{"formula": "Ru(0001) fully covered with fcc-site H", "case": "surface Ru atom (bonded to 2 H and 9 Ru, and to F of the adsorbate; level with the adsorbate-free surface's top heavy atom) beside reacted ClF3 (split into ClF2 (on Ru) and F (on Ru)), adsorbed at a surface density of 0.99 × 10¹⁴ per cm²", "xc": "r2SCAN+rVV10", "remark": "other products may be lower", "distance from Ru to its nearest bonded H neighbour [Å]": 1.98, "largest bonded Ru–H distance [Å]": 2.04, "minimum Ru–Ru bond length [Å]": 2.60, "maximum Ru–Ru bond length [Å]": 2.75, "surface–adsorbate Ru–F bond length [Å]": 2.10}
{"formula": "a-Ga-Zn-O (cation ratio Ga:Zn = 1:5)", "case": "Zn atom (neighbours O at 1.94, 1.94 and 2.02 Å; nearest metal Zn at 2.72 Å; 1.81 Å from the defect) with the most spin in its sphere at an O vacancy (charge +1; the missing O was bonded to 4 Zn; nearest metals Zn at 1.8 Å, Zn at 2.0 Å, Zn at 2.2 Å, Zn at 2.7 Å and Zn at 3.6 Å)", "xc": "LAK on r2SCAN geometries", "remark": "not checked against measurements; a learned potential made the glass; the isotropic part lacks core polarization; this form is never the stable one in HSE06", "⁶⁷Zn isotropic hyperfine parameter A_iso [MHz]": 214, "⁶⁷Zn hyperfine principal value (smallest in magnitude) [MHz]": 202, "principal ⁶⁷Zn hyperfine coupling constant of intermediate magnitude [MHz]": 205, "⁶⁷Zn hyperfine principal value (largest in magnitude) [MHz]": 235}
{"formula": "gas-phase dissociation TaEtCl⁻ → TaCl⁻ + C2H5", "xc": "ωB97M-V//ωB97X-D3(BJ)", "remark": "not checked against measurements; a ground state's spin is unsure", "dissociation energy (T = 0 K) [eV]": 2.81}
{"formula": "H/Si(110)", "case": "reaction SnCl2(g) + H* → SnHCl2* (insertion in a surface bond) at a surface Si atom, 1.25 nm² supercell", "xc": "HSE06-D3(BJ)//r2SCAN+rVV10", "remark": "not checked against measurements", "pre-reaction adsorption energy (negative = energetically favorable) [eV]": -0.74, "reaction energy relative to the separated reactants [eV]": -0.66}
{"formula": "OH/4H-SiC(0001) (one OH on every first-layer Si)", "case": "reaction O-H* + MoO2Cl2 → O-MoO2Cl* + HCl, 0.98 nm² supercell", "xc": "r2SCAN+rVV10", "remark": "not checked against measurements; on the hexagonally stacked one of this polytype's two terraces", "reaction energy from the separated reactants to the adsorbed products [eV]": -0.66, "reaction energy between isolated reactants and isolated products [eV]": -0.32, "by-product desorption energy [eV]": 0.34}
{"formula": "non-crystalline Si3N4 with 4.3 surface NH2 and 4.3 surface NH per square nanometer", "case": "tricarbonyl(trimethylenemethane)ruthenium adsorbed on a full inhibitor layer of trichloro(propyl)silane (bound by Si(nPr)Cl3 + H* → SiC3H7Cl2* + HCl; 2.6 per nm²), less one molecule per cell,, 1.16 nm² periodic slab, gas held at 10 Pa", "xc": "transition-state theory on HSE06-D3(BJ)//r2SCAN+rVV10", "remark": "not checked against measurements; one patch of a glass that a learned potential made; the slab has a lower form; with estimated vibrations", "log10 θ_mol,eq (fractional, non-reactive) at 250 °C": -9.3}
{"formula": "isolated neutral Se–Te atom pair", "case": "head-on approach along the lowest potential curve found, at the stated c.m. energy", "xc": "scalar-relativistic Hartree-Fock", "remark": "not checked against measurements", "distance of closest approach r0 at E = 1000 eV [Å]": 0.675, "distance of closest approach r0 at E = 3000 eV [Å]": 0.4747}
{"formula": "intermediate in the aqueous cleavage of the Si-Cl bond of SiH2(SiH3)-Cl (a cluster model of silicon after a halogen's etch) by acid hydrolysis with H3O⁺", "case": "3 further explicit waters, etchant at 1 mol/L, associative path; at this point: adduct", "xc": "B3LYP-D4/C-PCM", "distance between the central Si and the leaving Cl [Å]": 2.214, "internuclear separation R(Si–O) of the new bond [Å]": 2.288, "angle between the newly formed bond and the leaving-group bond [deg]": 175}
{"formula": "methylated amorphous SiO2 with 2.8 × 10¹⁴ Si-CH3/cm² and 1.4 × 10¹⁴ OH/cm² (SiOCH model)", "case": "reaction O-H* + Ru(tmm)(CO)3 → O-Ru(CO)3(tmm·H)* (Ru(tmm)(CO)3 = tricarbonyl(trimethylenemethane)ruthenium) at a full inhibitor layer of butanoic acid (bound by nPrCOOH + OH* → C4H7O2* + H2O; 0.7 per nm²), 1.45 nm² periodic slab, gas held at 10 Pa", "xc": "transition-state theory on rev-vdW-DF2//r2SCAN+rVV10", "remark": "not checked against measurements; one patch of a glass that a learned potential made; the product can fall back, so it assumes a further step that takes 1 s; the slab may have a lower form; with estimated vibrations", "log10 of the net turnover frequency in s⁻¹ at 150 °C, neglecting competing reactions": -29.2, "log10 of the net turnover frequency in s⁻¹ at 250 °C, neglecting competing reactions": -26.3, "log10 of the net turnover frequency in s⁻¹ at 350 °C, neglecting competing reactions": -24.3}
{"formula": "aqueous reaction Si(NHSiH3)2F-NHSiH3 + HF + CH3COOH (Si–N cleavage, silicon nitride cluster model)", "case": "3 additional explicit water molecules, 1 M preassociated etchant, associative pathway", "xc": "B3LYP-D4/C-PCM", "remark": "this method missed its lab check; ωB97M-V's Si-N barriers are far below those from measured etch rates", "ΔG at 25 °C from the lower to the upper of the two points defining the ωB97M-V barrier [kJ/mol]": 50.3}
{"formula": "gas-phase dissociation AlMe2(SiMe3) → AlMe2 + SiMe3", "xc": "CCSD(T)//ωB97X-D3(BJ)", "remark": "not checked against measurements", "D_0 [eV]": 2.99}
{"formula": "pyridine adsorbed on bare rutile SnO2(110)", "case": "coverage 0.78 × 10¹⁴ cm⁻², molecular state", "xc": "r2SCAN+rVV10", "distortion energy of the surface on adsorption [eV]": 0.31, "adsorbate distortion energy [eV]": 0.04, "adsorbate-surface interaction energy E_int at the adsorbed geometry [eV]": -2.41, "dispersion component of the adsorption energy from the nonlocal correlation functional [eV]": -0.37}